crystal & space group & functional & remark & ω_max(Γ) [cm⁻¹] \\
\hline
intermetallic SrCaAuCu & Amm2 & DFT-PBEsol & without LO-TO splitting & 172 \\